Simulation summary

DFT (PBE) predicts that a (110) film of Mg2Pb (about 10 Å thick, with Cd for the outermost Pb) has a work function of 3.77 eV.
DFT (PBEsol) predicts that a (11-20) slab of trigonal WMoC (P3m1, No. 156) (6.1-Å-thick slab) has a work function of 4.29 eV.